Computed values

## gallium zinc oxide (amorphous, 2 Ga per 1 Zn), Ga atom (neighbours O at 1.82, 1.84, 1.86 and 1.90 Å; nearest metal Ga at 3.02 Å; 2.58 Å from the defect) at interstitial H (charge +1; as a hydroxyl; nearest metals Ga at 2.4 Å, Zn at 2.5 Å, Ga at 2.5 Å, Ga at 2.6 Å and Zn at 3.3 Å)
HSE06 on r2SCAN geometries results
remark: such values missed their lab check; a learned potential made the glass
quadrupole coupling C_Q of ⁷¹Ga: 21.6 MHz
field-gradient asymmetry η: 0.68

## gallium zinc oxide (amorphous, 1 Ga per 1 Zn), Ga atom (bonded to 4 O; 3.75 Å from the defect) at an O vacancy holding one H (charge -1; as H on metal; the missing O was bonded to 2 Ga and 1 Zn; nearest metals Zn at 1.7 Å, Ga at 1.7 Å, Ga at 2.1 Å, Zn at 3.4 Å and Ga at 3.5 Å)
DFT (r2SCAN) results
remark: such values missed their lab check; a learned potential made the glass; metals trap two of the electrons; the sign means little, as η is near 1
quadrupole coupling C_Q of ⁷¹Ga: 21.0 MHz
field-gradient asymmetry η: 0.91

## indium gallium oxide (amorphous, 1 In per 5 Ga), Ga atom (bonded to 4 O at 1.80 to 1.88 Å) (the higher in coupling of 2 such), defect-free, quenched sample 7
LAK on r2SCAN geometries results
remark: such values missed their lab check; a learned potential made the glass
quadrupole coupling C_Q of ⁷¹Ga: -19.6 MHz

## Ga2O3 in the amorphous phase, Ga atom (bonded to 4 O; 2.99 Å from the defect) at an O vacancy with one H 2.3 Å away (charge -1; as H on metal; the missing O was bonded to 3 Ga; the metals nearest to the vacant site are Ga at 1.0 Å, Ga at 1.7 Å, Ga at 3.0 Å, Ga at 3.5 Å and Ga at 3.6 Å)
HSE06 on r2SCAN geometries results
remark: such values missed their lab check; a learned potential made the glass; metals trap two of the electrons; includes a lasting rearrangement of the glass
quadrupole coupling C_Q of ⁷¹Ga: 12.2 MHz

## gallium zinc oxide (amorphous, 5 Ga per 1 Zn), Ga atom (bonded to 4 O; 3.16 Å from the defect) at an O vacancy holding one H (charge +1; as H on metal; the missing O was bonded to 2 Ga and 1 Zn; nearest metals Ga at 1.6 Å, Zn at 2.3 Å, Ga at 2.8 Å, Ga at 2.8 Å and Ga at 3.2 Å)
LAK on r2SCAN geometries results
remark: such values missed their lab check; a learned potential made the glass
quadrupole coupling C_Q of ⁷¹Ga: -11.4 MHz

## indium gallium oxide (amorphous, 1 In per 2 Ga), Ga atom (bonded to 4 O; to 5 O without the defect; 2.33 Å from the defect) at an O vacancy holding one H (charge +1; as H on metal; the missing O was bonded to 1 In and 2 Ga; nearest metals Ga at 1.9 Å, In at 2.2 Å, Ga at 2.3 Å, Ga at 3.1 Å and Ga at 3.7 Å)
HSE06 on r2SCAN geometries results
remark: such values missed their lab check; a learned potential made the glass
quadrupole coupling C_Q of ⁷¹Ga: 30.1 MHz

## amorphous InGaZnO_x (In/Ga/Zn molar ratio 1/2/1), Ga atom (bonded to 4 O; 3.40 Å from the defect) at interstitial H (charge +1; as a hydroxyl; nearest metals Ga at 2.5 Å, Zn at 2.5 Å, Zn at 2.6 Å, In at 2.8 Å and Ga at 3.0 Å)
DFT (r2SCAN) results
remark: such values missed their lab check; a learned potential made the glass
quadrupole coupling C_Q of ⁷¹Ga: 14.8 MHz
field-gradient asymmetry η: 0.58

## amorphous InGaZnO_x (In/Ga/Zn molar ratio 1/4/1), Ga atom (bonded to 5 O; to 4 O without the defect; 3.58 Å from the defect) at an O vacancy (charge 0; the missing O was bonded to 1 In, 1 Ga and 1 Zn; nearest metals Ga at 1.5 Å, In at 1.6 Å, Zn at 2.2 Å, Ga at 3.3 Å and Ga at 3.6 Å)
HSE06 on r2SCAN geometries results
remark: such values missed their lab check; a learned potential made the glass
quadrupole coupling C_Q of ⁷¹Ga: -23.1 MHz